First-principles data

Formula & System & Functional & Remark & Quadrupole coupling C_Q of ⁷¹Ga [MHz] \\
\hline
amorphous InGaZnO4 & Ga atom (bonded to 4 O at 1.79 to 1.90 Å), defect-free, quenched sample 8 & LAK on r²SCAN geometries & such values missed their lab check; a learned potential made the glass & 19.1 \\